Crystal  Space group  Case  Functional  Remark  Change in unrelaxed cleavage energy per Se atom with respect to the pristine crystal [eV]  Maximum traction under rigid separation (estimated at the r2SCAN peak-traction opening) [GPa]  Relative change in peak traction compared with the pure crystal, estimated at the r2SCAN peak opening [%]
Al  Fm-3m, #225  cleavage along a (111) plane doped with Se at Al sites, Γ_Se = 3.63 nm⁻² (1 per 4 primitive 2D cells), cell charge q = 0, cleaved between atomic planes spaced by 2.30 Å  r2SCAN+rVV10 on r2SCAN geometries  not checked against measurements  -1.11  8.71  -37.8
Cu  Fm-3m, #225  cleavage along a (111) plane doped with Se at Cu sites, Γ_Se = 4.52 nm⁻² (1 per 4 primitive 2D cells), cell charge q = 0, cleaved between atomic planes spaced by 2.06 Å  RPBE on rescaled r2SCAN geometries  not checked against measurements  -1.28  11.5  -33.8